TlBiS2 (R-3m) by HSE06@PBE → calculated electronic band gap 0.91 eV [observed: band gap 0.4 eV]